First-principles data

MgZnO2 (C2/m), +3% biaxial strain in the (001) plane, other dimensions held
functional: r2SCAN
mean distance to the nearest neighbour: 2.138 Å
shortest distance from Zn to its first shell of neighbours: 2.146 Å
longest distance from Zn to its first shell of neighbours: 2.196 Å

LaPtGa3 (#107), lattice parameters set to LaNiGa3 values
functional: r2SCAN
mean distance to the nearest neighbour: 2.588 Å
mean distance from the Pt site to its 5 nearest neighbours: 2.455 Å

LaAu7O12 (Im-3), on the lattice of LaCu7O12
functional: r2SCAN
mean distance to the nearest neighbour: 1.950 Å
mean distance from the Au site to its first shell of neighbours: 1.939 Å

BaPdGa6 (#123), biaxially strained by +2% in the (001) plane, cell otherwise fixed
functional: r2SCAN
mean distance to the nearest neighbour: 2.735 Å
shortest distance from Ga to its first shell of neighbours: 2.605 Å
longest distance from Ga to its first shell of neighbours: 2.684 Å

LaZrPt2Ge2 (#164), lattice parameters set to LaZrNi2Ge2 values
functional: r2SCAN
mean distance to the nearest neighbour: 2.608 Å
mean distance from the Pt site to its 7 nearest neighbours: 2.681 Å

BaSrTi2Sn4O12 (#107), biaxially strained by +2% in the (001) plane, cell otherwise fixed
functional: PBEsol
mean distance to the nearest neighbour: 2.107 Å
shortest distance from Ba to its first shell of neighbours: 2.714 Å
longest distance from Ba to its first shell of neighbours: 3.002 Å

C2H6S2 (#19), [100]–[010] shear strain: +3%
functional: r2SCAN+D3(BJ)
mean distance to the nearest neighbour: 1.192 Å
shortest distance from C to its first shell of neighbours: 1.088 Å
longest distance from C to its first shell of neighbours: 1.092 Å

Co2SSe2 (#166), lattice parameters set to Mn2SSe2 values
functional: rev-vdW-DF2
mean distance to the nearest neighbour: 2.379 Å
mean distance from the Co site to its 6 nearest neighbours: 2.399 Å

Hf2TiPd4P4 (#6), lattice parameters set to Hf2TiPd4As4 values
functional: r2SCAN
mean distance to the nearest neighbour: 2.511 Å
mean distance from the P site to its first shell of neighbours: 2.639 Å

GaAlO3 (Pnma), on the lattice of ScAlO3
functional: r2SCAN
mean distance to the nearest neighbour: 1.926 Å
mean distance from the Ga site to its 8 nearest neighbours: 2.267 Å

Nb3W2Mo3 (#71), biaxially strained by +2% in the (001) plane, cell otherwise fixed
functional: r2SCAN
mean distance to the nearest neighbour: 2.761 Å
shortest distance from Nb to its first shell of neighbours: 2.802 Å
longest distance from Nb to its first shell of neighbours: 3.266 Å

Cd4Pd2GaAl (#187), biaxially strained by +2.4% in the (0001) plane, cell otherwise fixed
functional: r2SCAN
mean distance to the nearest neighbour: 2.747 Å
shortest distance from Pd to its first shell of neighbours: 2.602 Å
longest distance from Pd to its first shell of neighbours: 3.016 Å

Pb3GeS3Se (#160), lattice parameters set to Pb3SnS3Se values
functional: r2SCAN
mean distance to the nearest neighbour: 2.869 Å
mean distance from the Ge site to its 6 nearest neighbours: 2.855 Å

CrAs (#109), lattice parameters set to VAs values
functional: r2SCAN
mean distance to the nearest neighbour: 2.487 Å
mean distance from the Cr site to its 6 nearest neighbours: 2.493 Å

BaLaS2H (#129), lattice parameters set to BaLaS2F values
functional: r2SCAN
mean distance to the nearest neighbour: 2.701 Å
mean distance from the H site to its 4 nearest neighbours: 2.645 Å

C40 TiSi2, +1.5% uniaxial deformation along [1-100], cell otherwise fixed
functional: r2SCAN
mean distance to the nearest neighbour: 2.568 Å
shortest distance from Ti to its first shell of neighbours: 2.588 Å
longest distance from Ti to its first shell of neighbours: 2.802 Å

Mn3Co4Pb (#123), lattice parameters set to Mn3Co4Ge values
functional: r2SCAN
mean distance to the nearest neighbour: 2.420 Å
mean distance from the Pb site to its 8 nearest neighbours: 2.573 Å

ordered Mo0.25W0.75Te2 (#44), biaxially strained by +2% in the (010) plane, cell otherwise fixed
functional: r2SCAN+rVV10
mean distance to the nearest neighbour: 2.739 Å
shortest distance from W to its first shell of neighbours: 2.736 Å
longest distance from W to its first shell of neighbours: 2.741 Å

CuMgAlSe3 (#8), lattice parameters set to CuCdAlSe3 values
functional: HSE06
mean distance to the nearest neighbour: 2.437 Å
mean distance from the Mg site to its 4 nearest neighbours: 2.591 Å

PdCu2Al3 (P4/mmm), +1.6% biaxial strain in the (001) plane, other dimensions held
functional: r2SCAN
mean distance to the nearest neighbour: 2.611 Å
shortest distance from Al to its first shell of neighbours: 2.593 Å
longest distance from Al to its first shell of neighbours: 3.099 Å

Mn2Ir5Rh5 (#47), [010]–[100] shear strain: +4.5%
functional: PBEsol
mean distance to the nearest neighbour: 2.615 Å
shortest distance from Mn to its first shell of neighbours: 2.615 Å
longest distance from Mn to its first shell of neighbours: 2.735 Å

L12 FePd3, -2.4% uniaxial deformation along [110], cell otherwise fixed
functional: PBEsol
mean distance to the nearest neighbour: 2.644 Å
shortest distance from Pd to its first shell of neighbours: 2.644 Å
longest distance from Pd to its first shell of neighbours: 2.709 Å

NbCo3Si2 (#123), lattice parameters set to NbCo3Al2 values
functional: PBEsol
mean distance to the nearest neighbour: 2.422 Å
mean distance from the Si site to its 8 nearest neighbours: 2.384 Å

Na2Cd2GeSn (P-6m2), on the lattice of Na2Zn2GeSn
functional: r2SCAN
mean distance to the nearest neighbour: 2.792 Å
mean distance from the Cd site to its 3 nearest neighbours: 2.627 Å